With r²SCAN+D4, we obtain for cubic Lu3 Mg1 O1 (Pm-3m) a near-Fermi-level density of states (DOS, window half-width ≈ 0.2 eV) of 0.475 states/eV per atom. With PBEsol+SOC, we obtain for hexagonal Ru1 Zn3 (P6_3/mmc) a near-Fermi-level density of states (DOS, window half-width ≈ 0.2 eV) of 0.424 states/eV per atom. Calculations on monoclinic Co1 Ge1 Si1 (P2_1/m) with AM05 yield a near-Fermi-level density of states (DOS, window half-width ≈ 0.2 eV) of 0.295 states/eV per atom. With LDA (VWN), we obtain for 2H-VS2 (P63/mmc) a near-Fermi-level density of states (DOS, window half-width ≈ 0.2 eV) of 0.938 states/eV per atom, a spin polarisation of the electronic states near the Fermi level of -10.88 % and a largest atomic spin magnetic moment of 0.262 μB. With r²SCAN+SOC, we obtain for orthorhombic Zn5 Zr1 (Cmmm) a near-Fermi-level density of states (DOS, window half-width ≈ 0.2 eV) of 0.353 states/eV per atom. With OFR2, we obtain for tetragonal Au1 Ga2 La1 Zn1 (I-4m2) (cell parameters taken from LaCuZnGa2) a near-Fermi-level density of states (DOS, window half-width ≈ 0.2 eV) of 0.342 states/eV per atom. With r2SCAN, we obtain for HfNbSi2C4 (P3m1) (-0.75% biaxial strain in the (0001) plane) a near-Fermi-level density of states (DOS, window half-width ≈ 0.2 eV) of 0.366 states/eV per atom, a strain energy per atom of 1.633 meV per atom and a mean in-plane stress σ_∥ (positive = tensile) of -2.754 GPa. Calculations on tetragonal In2 Ru1 (P4/mmm) with r2SCAN yield a near-Fermi-level density of states (DOS, window half-width ≈ 0.2 eV) of 0.423 states/eV per atom, an average Fermi velocity of 7.790 10⁵ m/s, a Drude ħω_p (rms average over x, y and z) of 5.809 eV, an in-plane Drude plasma frequency of 6.160 eV, a c-axis unscreened plasma energy of 5.033 eV and a direction-averaged ρλ of 12.00 10⁻¹⁶ Ω m². Calculations on rhombohedral C2 V2 Zr1 (R-3m) with r2SCAN yield a near-Fermi-level density of states (DOS, window half-width ≈ 0.2 eV) of 0.388 states/eV per atom. With MS-B86bl, we obtain for orthorhombic Al1 Cu1 Ti1 Zn1 (Pmmm) a near-Fermi-level density of states (DOS, window half-width ≈ 0.2 eV) of 0.661 states/eV per atom and an average Fermi velocity of 3.799 10⁵ m/s. Calculations on W3Ti (Ama2) with PBEsol (remark: doubtful) yield a near-Fermi-level density of states (DOS, window half-width ≈ 0.2 eV) of 0.894 states/eV per atom. With r²SCAN-L, we obtain for Ta3Pt (Pm-3n) a near-Fermi-level density of states (DOS, window half-width ≈ 0.2 eV) of 1.165 states/eV per atom. Calculations on cubic La4 O1 (Pm-3m) (-1.6% (110) biaxial strain) with r2SCAN yield a near-Fermi-level density of states (DOS, window half-width ≈ 0.2 eV) of 1.049 states/eV per atom, a strain energy per atom of 4.863 meV per atom and a mean in-plane stress σ_∥ (positive = tensile) of -1.680 GPa. With v2-sregTM, we obtain for trigonal S4 Te2 Zr3 (P-3m1) (at p = 6 GPa) a near-Fermi-level density of states (DOS, window half-width ≈ 0.2 eV) of 0.256 states/eV per atom. With MS-PBEl, we obtain for hexagonal Ga5 Ir1 Zr3 (P-62m) a near-Fermi-level density of states (DOS, window half-width ≈ 0.2 eV) of 0.390 states/eV per atom. With LDA, we obtain for TiPtCuIn (F-43m) a near-Fermi-level density of states (DOS, window half-width ≈ 0.2 eV) of 0.425 states/eV per atom and an average Fermi velocity of 2.922 10⁵ m/s. With PBEsol, we obtain for BePbSn2Te4 (P2/m) a near-Fermi-level density of states (DOS, window half-width ≈ 0.2 eV) of 0.122 states/eV per atom, a G_VRH of 23.86 GPa, a VRH Young's modulus of 61.46 GPa, a ν_H of 0.288, a polycrystalline longitudinal sound velocity of 3.384 km s⁻¹ and a polycrystalline shear wave velocity of 1.846 km s⁻¹. With LDA, we obtain for hexagonal N2 P1 Sn1 Ti4 (P-6m2) a near-Fermi-level density of states (DOS, window half-width ≈ 0.2 eV) of 0.549 states/eV per atom. Calculations on trigonal Ge1 Pb2 Sn1 (P3m1) (-1.6% (0001) biaxial strain) with HSE06 yield a near-Fermi-level density of states (DOS, window half-width ≈ 0.2 eV) of 0.112 states/eV per atom and a mean in-plane stress σ_∥ (positive = tensile) of -1.453 GPa. With SCAN, we obtain for cubic Cu2 Ga1 Ti1 (Fm-3m) (cell parameters taken from TiCu2Al) a near-Fermi-level density of states (DOS, window half-width ≈ 0.2 eV) of 0.378 states/eV per atom and an average Fermi velocity of 5.528 10⁵ m/s. With LDA, we obtain for orthorhombic C1 Si7 (Amm2) (-1% (010) biaxial strain) a near-Fermi-level density of states (DOS, window half-width ≈ 0.2 eV) of 0.121 states/eV per atom. With vdW-DF-cx+SOC, we obtain for tetragonal Fe2 Rh1 Ta1 (I4/mmm) (cell parameters taken from CrFe2Rh) a near-Fermi-level density of states (DOS, window half-width ≈ 0.2 eV) of 1.089 states/eV per atom, a largest atomic spin magnetic moment of 0.676 μB and a maximum absolute local orbital moment of 0.024 μB. With r2SCAN, we obtain for Ba2Cu3Se5 (Cmmm) a near-Fermi-level density of states (DOS, window half-width ≈ 0.2 eV) of 0.324 states/eV per atom. Calculations on B19 MoRh (uniaxial [010] strain of +2.4%) with r2SCAN yield a near-Fermi-level density of states (DOS, window half-width ≈ 0.2 eV) of 0.787 states/eV per atom, an average Fermi velocity of 5.052 10⁵ m/s and a longitudinal stress in uniaxial tension (+) or compression (−) of 9.835 GPa.